With r²SCAN, we obtain for the (100) surface of BiInSe3 (Pnma) (9.8 Å film) an electron affinity of 5.16 eV.

With HSE, we obtain for the (010) surface of Br$_{2}$F$_{3}$Tl$_{5}$ (No. 12) (4.3 Å film) an electron affinity of 1.50 eV.

Calculations on the (100) surface of Cd5S4Se (I-4) (4.6 Å film) with HSE yield an electron affinity of 4.13 eV.

Calculations on the (001) surface of Cl$_{3}$K (No. 2) (22.8 Å film) with r²SCAN yield an electron affinity of 4.58 eV.

Calculations on the (010) surface of AuCs$_{2}$CuSe$_{2}$ (No. 12) (10.8 Å film) with GGA-PBEsol yield an electron affinity of 1.17 eV.

Calculations on the (101) surface of Ga$_{2}$InTe$_{4}$ (No. 121) (10.9 Å film) with GGA-PBEsol yield an electron affinity of 4.56 eV.

Calculations on the (11-20) surface of CdHgS$_{2}$ (No. 160) (6.2 Å film) with SCAN yield an electron affinity of 4.42 eV.

Calculations on an ultrathin sheet of S$_{4}$TiZr with TASK yield an electron affinity of 5.51 eV.

With HSE12, we obtain for the (100) surface of GaI$_{4}$Na$_{3}$ (No. 139) (6.4 Å film) an electron affinity of 1.89 eV.

With r²SCAN, we obtain for the (010) surface of SrCuInSe3 (P21/m) (10.1 Å film) an electron affinity of 3.81 eV.

With HSE12s, we obtain for a film, in (010) orientation, of BeSe$_{2}$Zn (about 8 Å thick ({110} on the underlying cubic axes)) an electron affinity of 2.78 eV.

With optPBE-vdW, we obtain for the (100) surface of Li2PbGeSe4 (I-42m) (3.4 Å film) an electron affinity of 4.05 eV.

With r²SCAN, we obtain for a neutral $\mathrm{v_{Te}}$ center (next to 3 Zn) in a sheet of SnTe$_{2}$Zn (36-atom cell) (remark: doubtful) an electron affinity of 4.51 eV.

With r²SCAN, we obtain for the (11-20) surface of AlGa$_{4}$N$_{2}$P$_{3}$ (No. 160) (3.6 Å film) an electron affinity of 3.30 eV.

With r2SCAN+D3(BJ), we obtain for Sr2AgO2Br(11-20) surface (R-3m) (6.0-Å-thick slab) an electron affinity of 1.54 eV.

Calculations on a sheet of Ge2SeTe (under +0.75% of biaxial strain in its plane) with DFT-LDA (remark: doubtful) yield an electron affinity of 3.85 eV.